First-principles data

bare Cu(111), surface Cu atom (bonded to 9 Cu, and to Br and Sn of the adsorbate; level with the adsorbate-free surface's top heavy atom; one of 2 alike) beside reacted SnBr4 (split into Br2Sn (on Cu) and 2 × Br (on Cu)), coverage 1.14 per nm² by r2SCAN on r2SCAN+rVV10 geometries (remark: other products may be lower) => Cu Bader charge (ground state) 0.05 e, Bader charge of Cu with the core hole (hole charge included) 0.56 e, range of initial-state Cu 2p3/2 core-level shifts among like atoms (max − min) 0.17 eV